DFT results

1. SnHfTi2O8 [P3m1]: MACE-MPA-0+D3(BJ) (machine-learned potential) (remark: doubtful: the cell and its end members may not have kept one structure) energy of mixing from SnHf3O8 and SnTi3O8 in the P3m1 structure -9.798 meV/atom